First-principles data

Formula  Symmetry  System  Method  Remark  Result  experiment
tetragonal HfRh₄Ga₃  P4/mmm, #123  neutral gallium-site vacancy (VGa) (site 3 of 3), 32-site supercell, all Δμ = 0 relative to the elemental phases  r²SCAN-L  doubtful: it includes the strain energy of another functional's geometry  defect formation energy 1.1 eV  -
tetragonal DyCuSb₂  P4/nmm, #129  -  HSE06  -  net spin moment 1.2 μB/atom  -
(10-11) rhombohedral Zr₃O₂ surface  R-3c, #167  film 13.8 angstroms in thickness  r²SCAN  -  calculated electronic band gap 0.0 eV  -
(11-20) rhombohedral PtPd₂Ni₄ surface  R3m, #160  film 6.6 angstroms in thickness  r²SCAN+rVV10  -  electronic DOS in a window of about ±0.2 eV centered on the Fermi energy 0.810 states/eV per atom; spin polarisation near the Fermi level -58.30 %; largest on-site spin moment 1.181 μB  -
LaPdAuSn2  P21/m  -  r²SCAN  -  calculated electronic band gap 0.0 eV  -
rhombohedral Be₃ZnTe₃S  R3m, #160  -  PBEsol  -  bulk modulus B_0 64 GPa  -
Ag3Cu2  R-3m  -  LDA  -  electronic DOS in a window of about ±0.2 eV centered on the Fermi energy 0.273 states/eV per atom  -
trigonal Na₁₆SbSe₁₅  P3m1, #156  -  r²SCAN+rVV10  -  largest on-site spin moment 0.278 μB  -
CaZn2GaSi  I-4m2  (100) surface, 8.0 Å film  LDA  doubtful  electronic DOS in a window of about ±0.2 eV centered on the Fermi energy 0.314 states/eV per atom  -
monoclinic Ba₃CaAu₂O₄Cl₂  Pm, #6  -  r²SCAN  -  bulk modulus B_0 48 GPa  -
trigonal InGa₇Te₃Se₅  P3m1, #156  phosphorus atom occupying a selenium lattice site (PSe) (site 3 of 5), 1 in every 15 substituted  r²SCAN+D3(BJ)  -  ΔE_sub 1.4 eV  -
(110) cubic Ba₂CaSeO₆ surface  Fm-3m, #225  film 5.8 angstroms in thickness  HSE06  -  calculated direct gap E_g,dir 3.081 eV  -
HfB2  -  (10-11) film, about 15 Å thick  r²SCAN  -  electron work function 4.3 eV  -
tetragonal silver tetrabromomercurate(II)  I-4, #82  -  r²SCAN  -  volume 32 Å^3/atom  -
tetragonal NdCoSi₃  I4mm, #107  cerium atom occupying a neodymium lattice site (CeNd), 1 in every 5 substituted  PET-OMat-S (machine-learned potential)  -  ΔE_sub -0.3 eV  -
monoclinic BaSrTa₂N₂O₄  Cm, #8  -  PBEsol  doubtful: the cell and its end members may not have kept one structure  formation energy referenced to the Ima2 phases of SrTaNO₂ and BaTaNO₂ 8.677 meV per atom  -
orthorhombic SrMgSn  Pnma, #62  -  PBEsol  -  formation energy -0.6 eV/atom  -
YPt₂In  -  (010)-oriented slab, roughly 9 angstroms thick, using the ordered phase's crystallographic axes, outermost indium atoms replaced by aluminum  PBEsol  -  electronic DOS in a window of about ±0.2 eV centered on the Fermi energy 0.489 states/eV per atom  -
tetragonal Ca₄SnP  P4/mmm, #123  neutral phosphorus-site vacancy (VP), 24-atom simulation cell  HSE06  -  electronic DOS in a window of about ±0.4 eV centered on the Fermi energy 0.371 states/eV per atom  -
(100) tetragonal LaYBi surface  P4/nmm, #129  film 6.9 angstroms in thickness  HSE06  -  calculated electronic band gap 0.0 eV  -
tetragonal Ba₃Ca  P4/mmm, #123  -  optB88-vdW  -  electronic DOS in a window of about ±0.2 eV centered on the Fermi energy 1.503 states/eV per atom  -
BaCuGa3  I4mm  (100) surface, 4.4 Å film  r²SCAN+D3(BJ)-ATM  -  specific surface energy 1.0 J/m²  -
orthorhombic Nb₃Mo₂Ru  Cmmm, #65  -  PET-OMat-S (machine-learned potential)  -  Hill shear modulus 84.02 GPa; Young's modulus E in the Hill approximation 223.5 GPa; VRH Poisson's ratio 0.330; longitudinal sound speed in the polycrystalline material 5.900 km s⁻¹; transverse sound velocity v_t of the polycrystalline aggregate 2.973 km s⁻¹; Debye temperature derived from elastic moduli 388.7 K  -
triclinic Re₂STe₃  P-1, #2  2D slab, number of layers: 1  rVV10  -  formation energy -0.1 eV/atom  -
monoclinic lanthanum dititanate  C2/m, #12  -  HISS  -  calculated electronic band gap 6.5 eV  La2Ti2O7 (monoclinic perovskite, P21): band gap = 3.8 eV
Sc₂CF₂  -  neutral fluorine-site vacancy (VF) in a sheet, 35-atom simulation cell  GAM  doubtful  total spin moment m_s of the cell 0.997 μB  -
tetragonal ZrCoSi  P4/nmm, #129  -  MACE-MPA-0 (machine-learned potential)  -  Hill shear modulus 99.46 GPa; Young's modulus E in the Hill approximation 250.2 GPa; elastic stiffness c11 294.0 GPa; elastic stiffness c12 112.7 GPa; elastic stiffness c13 122.9 GPa; elastic stiffness c33 249.2 GPa  -
monoclinic Ti₅VC₃N₃  Pm, #6  neutral carbon-site vacancy (v_C) (next to 5 Ti and 1 V), 24-site supercell, all Δμ = 0 relative to the elemental phases  MACE-MPA-0 (machine-learned potential)  -  defect formation energy 1.0 eV  -
Lu3Ru2Ge3  Cmcm  (110) surface, 7.8 Å film  r²SCAN+SOC  -  electron work function 3.6 eV  -
monoclinic Mg₁₉AlPd₈Cu₄  Cm, #8  -  r²SCAN  -  electronic DOS in a window of about ±0.4 eV centered on the Fermi energy 0.319 states/eV per atom  -
tetragonal Fe₂PtPdGaSi  P4mm, #99  -  SCAN+rVV10  -  calculated electronic band gap 0.0 eV  -
orthorhombic Co₅Cu₂  Immm, #71  -  BEEF-vdW  -  net spin moment 1.2 μB/atom  -